According to TPSS, tetragonal LaVO4 has a conduction-band effective mass of 1.24 m₀.
At the rMS-RPBEl level, tetragonal perovskite SrSnO3 (-3.6% uniaxial strain parallel to [110]) shows a conduction-band effective mass of 0.30 m₀.